Q: What does r²SCAN give for a neutral Si self-interstitial in triclinic CrSi4P4 in P1 (36 atoms per supercell)?
A: The density of states within about 0.4 eV of the Fermi level is 0.151 states/eV per atom, the spin polarisation near the Fermi level is -68.16 %, the net spin moment of the cell is 6 μB and the largest spin moment on one atom is 2.487 μB.